Simulation summary

Formula & Theory & Interfacial work of separation [J m⁻²] & Minimum distance across the interface d$_{min}$ [angstrom] & Work function difference (Au minus RuB$_2$) [eV] \\
\hline
Au(100)/RuB$_2$(001) stack, coincidence cell 2 & r2SCAN+rVV10 & 2.96 & 2.25 & 1.59 \\